First-principles data

compound & case & theory & remark & As 3d5/2 core-level shift with respect to As bound to 3 H atoms in gaseous AsH₃ [eV] \\
\hline
clean β-Ga₂O₃(010) surface & As atom (in AsH2; bonded to 2 H, and to 2 Ga of the surface) of reacted AsH3 (split into AsH2 (on Ga) and H (on O)), adsorbate coverage of 0.73 per nm² & HSE06 ΔSCF on r2SCAN+rVV10 geometries & not checked against measurements; the surface is metastable, as it has a lower form; other products may be lower & -0.57 \\